DFT results

Calculations on La2Ir2Zn3 (C2/m) with DFT-r2SCAN yield a (ρλ)_max (worst transport axis) of 27.4 ×10⁻¹⁶ Ω m².

With DFT-r2SCAN, we obtain for the Mg-Cu-Zn-Al compound MgCu₄ZnAl₂ (P4/mmm, no. 123) a (ρλ)_max (worst transport axis) of 11.9 ×10⁻¹⁶ Ω m².

Calculations on the lanthanum iridium silicide LaIr₃Si₂ (Imma, no. 74) with DFT-r2SCAN yield a (ρλ)_max (worst transport axis) of 42.2 ×10⁻¹⁶ Ω m².

With DFT-r2SCAN, we obtain for ZrZn11 (I41/amd) a (ρλ)_max (worst transport axis) of 25.1 ×10⁻¹⁶ Ω m².

With DFT-r2SCAN, we obtain for the Zr-Mo-Mn compound Zr₃MoMn₈ (P1, no. 1) a (ρλ)_max (worst transport axis) of 36.7 ×10⁻¹⁶ Ω m² and a charge-current spin polarization P_j of 2 %.

With DFT-r2SCAN, we obtain for the tantalum oxide TaO₂ (I4₁/amd, no. 141) a (ρλ)_max (worst transport axis) of 65.4 ×10⁻¹⁶ Ω m².

With DFT-r2SCAN, we obtain for the Mg-Zn-Ga compound Mg₃Zn₂Ga (P4/mmm, no. 123) a (ρλ)_max (worst transport axis) of 8.92 ×10⁻¹⁶ Ω m².

Calculations on the Pd-Pt-Cu compound Pd₃PtCu₁₂ (P4/mmm, no. 123) with DFT-r2SCAN yield a (ρλ)_max (worst transport axis) of 8.93 ×10⁻¹⁶ Ω m².

With DFT-r2SCAN, we obtain for the magnesium nickel rhodium germanide Mg₂NiRhGe₂ (Ibam, no. 72) a (ρλ)_max (worst transport axis) of 16.9 ×10⁻¹⁶ Ω m².

With DFT-r2SCAN, we obtain for the Y-Pt-Ga compound Y₂Pt₃Ga₉ (C2/c, no. 15) a (ρλ)_max (worst transport axis) of 33.8 ×10⁻¹⁶ Ω m².

Calculations on the calcium rhodium platinum arsenide Ca₂RhPt₃As₄ (P4̄m2, no. 115) with DFT-r2SCAN yield a (ρλ)_max (worst transport axis) of 31.7 ×10⁻¹⁶ Ω m².

Calculations on the La-Au-Al compound LaAu₁₀Al₂ (Fmmm, no. 69) with DFT-r2SCAN yield a (ρλ)_max (worst transport axis) of 21.0 ×10⁻¹⁶ Ω m².

With DFT-r2SCAN, we obtain for the Y-Ag-In compound Y₂AgIn₂ (P4/mbm, no. 127) a (ρλ)_max (worst transport axis) of 19.6 ×10⁻¹⁶ Ω m² and a charge-current spin polarization P_j of 0.0 %.

Calculations on the zirconium rhodium platinum silicide Zr₂RhPt₃Si₄ (P4̄m2, no. 115) with DFT-r2SCAN yield a (ρλ)_max (worst transport axis) of 70.1 ×10⁻¹⁶ Ω m².

Calculations on the Ta-W-Mn compound Ta₄W₃Mn (P4/mmm, no. 123) with DFT-r2SCAN yield a (ρλ)_max (worst transport axis) of 15.4 ×10⁻¹⁶ Ω m².

Calculations on Mg2In3Bi4 (C2/m) with r²SCAN+rVV10 yield a (ρλ)_max (worst transport axis) of 44.2 ×10⁻¹⁶ Ω m².